DFT-PBEsol predicts that Ta2O3 (space group C2/c) has a density of electronic states g(E) within roughly 0.2 eV on either side of the Fermi level of 0.220 states/eV per atom, a Hill shear modulus of 113.8 GPa, a VRH Young's modulus of 295.9 GPa, a Hill-averaged Poisson ratio of 0.300, a polycrystalline longitudinal sound velocity of 5.714 km s⁻¹ and a transverse acoustic velocity vT in polycrystalline form of 3.052 km s⁻¹.
PBEsol+DMFT gives TiFe3CoAu (space group R3m) a largest long-lived d-shell local moment in the paramagnetic state of 1.674 μ_B, a largest instantaneous d-shell magnetic moment of 2.300 μ_B and a m*/m_band of 3.453.
DFT (r2SCAN) predicts that Ti2V3Mn (space group R-3m) has a V/N of 14 Å³ per atom.
SevenNet-l3i5 (machine-learned potential) gives Na2CuAs (space group Cmcm) (ε = +2% along [001], all other strain components zero) a min. optical phonon freq. at Γ (imag. as negative) of 84.28 cm-1.
hybrid DFT (HSE06) gives MoAu3 (space group P6_3/mmc) (cell parameters taken from MoIr3) a density of electronic states g(E) within roughly 0.2 eV on either side of the Fermi level of 0.498 states/eV per atom.
DFT-PBEsol predicts that Ca2ZrTiN4 (space group P2/m) (P = 4 GPa) has a V/N of 12 Å³ per atom.
hybrid DFT (HSE06) gives BaSr3AsBiO (space group I4mm) an ω_max(Γ) of the simulation cell of 287.1 cm-1 and an alloy formation enthalpy from the I4mm parent compounds Sr4AsBiO and Ba4AsBiO of -11.04 meV atom⁻¹.
DFT-PBEsol gives Zn2SiO4 phase III ((010) biaxial strain, ε = -0.5%) a min. optical phonon freq. at Γ (imag. as negative) of 65.53 cm-1, an ε∞ (isotropic average) of 3.246 and a n_avg (long-wavelength limit, mean over directions) of 1.802. In experiments on unstrained Zn2SiO4 (willemite), the refractive index is 1.691 (natural mineral).
DFT (r2SCAN) predicts that Ba2LiAuAs2 (space group P-6m2) ((10-10) biaxial strain, ε = +2%) (remark: without LO-TO splitting) has a maximum zone-center phonon frequency (no LO-TO splitting) of 344 cm-1.
hybrid DFT (HSE06) gives Mg6Ir2Au (space group P-3m1) (remark: without LO-TO splitting) a maximum zone-center phonon frequency (no LO-TO splitting) of 338 cm-1.
HISS gives Pt2Se3Te (space group P3m1) a density of electronic states g(E) within roughly 0.2 eV on either side of the Fermi level of 0.125 states/eV per atom.
HSE03 gives Cr7Al2 (space group P-3m1) a calculated band gap Eg of 0.0 eV.
hybrid DFT (HSE06) predicts that double perovskite Sr2AlTaO6 (space group Fm-3m) (-2.4% uniaxial deformation along [001]) has a calculated band gap Eg of 5.2 eV.
LDA (VWN) gives InGa2Al3As6 (space group P3m1) a calculated minimum vertical band gap of 0.396 eV.
DFT-PBEsol gives CaMg2La (space group Immm) a V/N of 30 Å³ per atom.
vdW-DF-cx gives RbGaH4 (space group F-43m) a formation energy of -0.3 eV/atom.